* KDyO2 (R-3m): SevenNet-0 (machine-learned potential) average volume per atom 16.5 Å³/atom